Calculated properties

O1 Si1 Ti3 (1 3 0) surface (Cmcm), terminated by Si over Ti by r2SCAN meta-GGA -> perpendicular relaxation of the outermost silicon atoms away from the slab's central plane 0.15 Å
yuanjiangite (AuSn), dilute Fe impurity by r2SCAN meta-GGA (remark: it replaces Au) -> ΔH_sol at saturation 0.57 eV, change in volume on solute incorporation -9.3 Å³ per solute atom, magnetic moment of the solute atom 2.8 Bohr magnetons